Computed values

Compound & Space group & System & Theory & Remark & Result \\
\hline
In$_{3}$GaO & #221 & lattice parameters set to Y$_{3}$GaO values & r²SCAN & - & density of states within about 0.2 eV of the Fermi energy 0.500 states/eV per atom; elastic modulus C$_{11}$ 67.63 GPa; elastic modulus C$_{12}$ 61.50 GPa; elastic modulus C$_{44}$ -14.75 GPa \\
Mo$_{5}$Al$_{2}$C$_{3}$ & #166 & lattice parameters set to Cr$_{5}$Al$_{2}$C$_{3}$ values & r²SCAN & - & density of states within about 0.2 eV of the Fermi energy 0.524 states/eV per atom \\
HfZrNb$_{2}$N$_{4}$ & #156 & lattice parameters set to HfZrRu$_{2}$N$_{4}$ values & rev-vdW-DF2 & - & density of states within about 0.2 eV of the Fermi energy 0.430 states/eV per atom \\
Ta$_{4}$ZrC$_{4}$ & #87 & - & r²SCAN & - & density of states within about 0.2 eV of the Fermi energy 0.412 states/eV per atom \\
Mg$_{4}$Ce$_{2}$PtCu & #38 & [100], [010] shear strain component = +3.38% & PBEsol+SOC & - & density of states within about 0.2 eV of the Fermi energy 2.453 states/eV per atom; maximum site-projected spin moment 0.661 Bohr magnetons; maximum magnitude of the site-projected orbital moment 0.802 Bohr magnetons \\
ThBi & #166 & +2% [0001] uniaxial strain & OFR2 & - & density of states within about 0.2 eV of the Fermi energy 1.019 states/eV per atom; average Fermi velocity 5.738 10⁵ m/s \\
Ge$_{3}$SSe$_{2}$Te$_{3}$ & #156 & - & LDA & - & density of states within about 0.2 eV of the Fermi energy 0.617 states/eV per atom \\
ZrMnNi$_{6}$ & #123 & - & PBEsol & - & density of states within about 0.2 eV of the Fermi energy 0.859 states/eV per atom; electron spin polarization in an energy window around E$_{F}$ -10.42 %; G$_{Hill}$ 89.51 GPa; E$_{Hill}$ 233.2 GPa; elastic modulus C$_{11}$ 332.5 GPa; elastic modulus C$_{12}$ 102.3 GPa \\
VPd$_{5}$ & #65 & under biaxial strain of -2.4% in the (100) plane & PBEsol+SOC & - & density of states within about 0.2 eV of the Fermi energy 1.015 states/eV per atom; maximum site-projected spin moment 0.690 Bohr magnetons; maximum magnitude of the site-projected orbital moment 0.010 Bohr magnetons \\
V2CO & P63/mmc & +3.6% shear strain between [0001] and [1-100] & HISS & - & density of states within about 0.2 eV of the Fermi energy 0.285 states/eV per atom; total energy per atom referenced to zero strain 3.236 meV per atom; shear stress σ$_{s}$ 3.203 GPa \\
Ti$_{4}$IrNi$_{3}$ & #166 & under biaxial strain of +0.8% in the (0001) plane & r²SCAN & - & density of states within about 0.2 eV of the Fermi energy 1.179 states/eV per atom; total energy per atom referenced to zero strain 1.313 meV per atom; mean in-plane normal stress in the tension-positive convention 1.944 GPa \\
LaNiAl & #189 & under biaxial strain of +2.4% in the (0001) plane & vdW-DF3-opt2 & - & density of states within about 0.2 eV of the Fermi energy 0.800 states/eV per atom \\
YbHg$_{2}$P$_{2}$ & #164 & - & LDA & doubtful & density of states within about 0.2 eV of the Fermi energy 0.041 states/eV per atom \\
W2CoAg & Pmm2 & - & LDA & - & density of states within about 0.2 eV of the Fermi energy 0.841 states/eV per atom; average Fermi velocity 3.222 10⁵ m/s \\
Sc5Co4Pb & P4/mmm & - & mBEEF & - & density of states within about 0.2 eV of the Fermi energy 0.411 states/eV per atom; electron spin polarization in an energy window around E$_{F}$ 22.12 %; maximum site-projected spin moment 1.099 Bohr magnetons \\
Ni$_{2}$CoSn & #216 & - & r²SCAN & - & density of states within about 0.2 eV of the Fermi energy 0.890 states/eV per atom; average Fermi velocity 3.836 10⁵ m/s; electron spin polarization in an energy window around E$_{F}$ -54.00 %; maximum site-projected spin moment 1.637 Bohr magnetons \\